{"compound": "GeH4 adsorbed on amorphous HfO2 with 6.7 OH per nm²", "system": "coverage 0.84 per nm², intact", "method": "r2SCAN+rVV10", "remark": "one small patch, and a learned potential made the glass", "shortest interfacial H-Hf bond, adsorbate H to substrate Hf [angstrom]": 2.59, "maximum change in Ge–H bond length upon adsorption [angstrom]": 0.007}